1. orthorhombic cesium lutetium fluoride (CsLuF4) (Cmcm): r²SCAN electronic dielectric constant 2.08, frequency of the lowest Γ-point optical mode 9 cm⁻¹, highest optical phonon frequency for q → 0 including the nonanalytic term 527 cm⁻¹
2. YB3O6 (P1): r²SCAN electronic dielectric constant 2.75, frequency of the lowest Γ-point optical mode 126 cm⁻¹, highest optical phonon frequency for q → 0 including the nonanalytic term 1550 cm⁻¹